Computed values

Calculations on scheelite-type sodium periodate (at 300 K) with r2SCAN yield a κ_L of 1.2 W/(m K), an isotopically pure κ_ph of 1.2 W/(m K), a phonon thermal conductivity for a grain size of 100 nm of 1.1 W/(m K), a lattice thermal diffusivity of 0.53 mm²/s, a ρc_v of 2.31 MJ/(m³ K) and a mode-heat-capacity-weighted average anharmonic linewidth as a percentage of frequency of 5.1. With r2SCAN, we obtain for the vanadium rhodium silicide V5RhSi2 in P-4m2 an ω_p (E ∥ a) of 3.9 eV and a c-axis plasma frequency of 3.9 eV. In the lab, BeI2 (Ibam) shows a refractive index of 1.954 (orthorhombic, at 589 nm, middle principal value). Calculations on alpha-beryllium iodide with r2SCAN and r2SCAN+rVV10 yield an optical dielectric constant of 3.67, a phonon contribution to the static permittivity of 1.04, a RI of 1.92, a birefringence of 0.129, an electronic zero-frequency reflectivity R(0) of 0.099 and an electronic polarizability of 11.5 Å³ per formula unit. Calculations on MgNi2AsO6 in P1 (at 300 K) with r2SCAN+U yield a size of cubic forces relative to harmonic forces in per cent for classical thermal motion of 13, a percentage contribution of four-phonon processes to the scattering of heat-carrying phonons of 3 and a percentage contribution of tunneling to thermal conductivity of 2. With r2SCAN, we obtain for the zinc tin oxide Zn2Sn3O8 in C2/m an optical dielectric constant of 3.94, a phonon contribution to the static permittivity of 7.76, a RI of 1.98, a birefringence of 0.129, an electronic zero-frequency reflectivity R(0) of 0.109 and an electronic polarizability of 19.0 Å³ per formula unit. With r2SCAN, we obtain for the europium hafnium sulfide EuHfS3 in Pnma an rms displacement u_rms of Eu along [100] at T = 298 K of 0.091 Å, an rms displacement u_rms of Eu along [010] at T = 298 K of 0.113 Å, an rms vibrational amplitude of europium in the c direction at 298 K of 0.115 Å, an rms displacement u_rms of Hf along [100] at T = 298 K of 0.078 Å, an rms displacement u_rms of Hf along [010] at T = 298 K of 0.078 Å and an rms vibrational amplitude of hafnium in the c direction at 298 K of 0.084 Å. Calculations on AlTaO4 in P21/c (at 600 K) with r2SCAN yield a median MFP of heat-carrying phonons of 6.6 nm, a median group velocity of heat-carrying phonons of 3.4 km s⁻¹ and a thermal-conductivity-weighted median phonon lifetime of 2.0 ps. Calculations on the strontium niobium molybdenum oxide Sr3Nb2MoO9 in P-3m1 with r2SCAN+U (remark: has imaginary modes; may be too low, without LO-TO splitting) yield a phonon cutoff frequency of 810 1/cm. Calculations on half-Heusler ScPtSb in F-43m (at 600 K) with r2SCAN yield a frequency at 50% cumulative lattice thermal conductivity of 53 1/cm and a frequency at 90% cumulative lattice thermal conductivity of 100 1/cm. With r2SCAN, we obtain for α-gallium oxide in R-3c a thermal pressure coefficient along the a axis at 300 K of 4.8 MPa/K, a thermal pressure slope ∂P_th/∂T along b at 300 K of 4.8 MPa/K and a thermal pressure coefficient along the c axis at 300 K of 4.8 MPa/K. Calculations on Ce4As3 in I-43d with r2SCAN+rVV10 yield a dω_max/dP of 4.0 cm-1/GPa, a Grueneisen coefficient of the highest-lying vibrational mode of 1.49, a γ_min for phonon modes with ω ≥ 50 cm-1 of 0.2 and a bulk modulus (K) of 64 GPa. Calculations on the barium manganese titanium oxide Ba3Mn2TiO9 in P63/mmc with r2SCAN+U and HSE06 yield an ε(0) of 36.4. With r2SCAN+rVV10, we obtain for the barium calcium phosphide Ba2CaP2 in P21/c a root-mean-square displacement of Ba along one axis at 0 K of 0.044 Å, a root-mean-square displacement of Ca along one axis at 0 K of 0.052 Å and a root-mean-square displacement of P along one axis at 0 K of 0.059 Å. Calculations on intermetallic KMnBi in P4/nmm with r2SCAN+rVV10 yield a root-mean-square displacement of K along one axis at 0 K of 0.064 Å, a root-mean-square displacement of Mn along one axis at 0 K of 0.051 Å and a root-mean-square displacement of Bi along one axis at 0 K of 0.037 Å. With r2SCAN + spin-orbit coupling, we obtain for chalcopyrite zinc tin arsenide (remark: The undoped crystal's own electrons and holes change the coefficient by 10 μV/K or more up to 10¹⁸ per cm³ at 600 K and up to 10¹⁹ at 900 K, and the second set's often at heavier doping and lower temperature too. Those values, of which some even have their sign reversed, hang on the gap, and on giving electrons and holes the same relaxation time. r2SCAN usually makes a gap too narrow. HSE06 gives these bands a gap of 0.71 eV) an intrinsic σ/τ along the a axis at 300 K of 0.0037 ×10¹⁸ per Ω m s, an intrinsic σ/τ along the a axis at 600 K of 0.15 ×10¹⁸ per Ω m s, an intrinsic σ/τ along the a axis at 900 K of 0.63 ×10¹⁸ per Ω m s, an intrinsic σ/τ along c at 300 K of 0.0035 ×10¹⁸ per Ω m s, an intrinsic σ/τ along c at 600 K of 0.15 ×10¹⁸ per Ω m s and an intrinsic σ/τ along c at 900 K of 0.60 ×10¹⁸ per Ω m s. Calculations on Ba4OBr6 in P63mc with r2SCAN+rVV10 yield a Δa/a_0 in percent at a ΔV/V_0 of 1% of 0.26 and a per cent change in c-axis length for a unit-cell volume change of 1 per cent of 0.49.